First-principles data

| Compound | Symmetry | System | Theory | Remark | Electron capture barrier Eb (classical, CCD, initial charge state q = +3) [eV] | Activation barrier for capture of an electron at charge +3, Marcus model [eV] |
|---|---|---|---|---|---|---|
| monoclinic hafnium(IV) oxide | P21/c, No. 14 | H–C defect pair (H_i–C_O), on O bonded to 3 Hf at 2.08 Å on average, magnetization 0 μB per cell at charge +3 and 1 μB per cell at charge +2, not the lowest-energy form at charge +2 | HSE06 | it has rearranged away from the named sites; one charge is never the lowest (negative U); from an extrapolated curve; such barriers missed their lab check, and real ones can be far lower | 0.00 | 0.00 |